r²SCAN+U+rVV10 run on Cs2WCl2F4 in C2/m finished: mean Bader basin volume (Cs) = 34.8 Å³, mean Bader basin volume (W) = 11.8 Å³, mean Bader basin volume (Cl) = 29.8 Å³, mean Bader basin volume (F) = 16.6 Å³
r2SCAN run on La2Ir4AgGe3 in P-4m2 finished: mean Bader basin volume (La) = 20.2 Å³, mean Bader basin volume (Ir) = 22.1 Å³, mean Bader basin volume (Ag) = 17.0 Å³, mean Bader basin volume (Ge) = 15.0 Å³
r2SCAN run on WMo9 in P4/mmm finished: mean Bader basin volume (W) = 16.6 Å³, mean Bader basin volume (Mo) = 15.6 Å³
r2SCAN run on TiNb3Mn4 in P4/mmm finished: mean Bader basin volume (Ti) = 10.0 Å³, mean Bader basin volume (Nb) = 14.2 Å³, mean Bader basin volume (Mn) = 14.7 Å³
r²SCAN+rVV10 run on Y6IrSb2 in P-62m finished: mean Bader basin volume (Y) = 19.4 Å³, mean Bader basin volume (Ir) = 42.2 Å³, mean Bader basin volume (Sb) = 42.5 Å³
r2SCAN run on VFe2Pt6 in Fmmm finished: mean Bader basin volume (V) = 8.9 Å³, mean Bader basin volume (Fe) = 9.7 Å³, mean Bader basin volume (Pt) = 16.9 Å³
r²SCAN+rVV10 run on (PCl4)(ICl2) in P-421m finished: mean Bader basin volume (P) = 6.0 Å³, mean Bader basin volume (I) = 46.8 Å³, mean Bader basin volume (Cl) = 29.6 Å³
r2SCAN run on Sr2Ca3Zn4 in P21/c finished: mean Bader basin volume (Sr) = 24.3 Å³, mean Bader basin volume (Ca) = 17.7 Å³, mean Bader basin volume (Zn) = 42.6 Å³
r2SCAN run on AmPd2Au3 in P6/mmm finished: mean Bader basin volume (Am) = 22.4 Å³, mean Bader basin volume (Pd) = 17.5 Å³, mean Bader basin volume (Au) = 20.4 Å³
r2SCAN run on Mg2Ag5Zn5 in C2/m finished: mean Bader basin volume (Mg) = 5.9 Å³, mean Bader basin volume (Ag) = 20.9 Å³, mean Bader basin volume (Zn) = 15.3 Å³
r2SCAN run on CaCo2In9 in P6/mmm finished: mean Bader basin volume (Ca) = 18.9 Å³, mean Bader basin volume (Co) = 15.2 Å³, mean Bader basin volume (In) = 25.0 Å³
r2SCAN run on MnTa4Se8 in P63/mmc finished: mean Bader basin volume (Mn) = 12.0 Å³, mean Bader basin volume (Ta) = 14.4 Å³, mean Bader basin volume (Se) = 25.9 Å³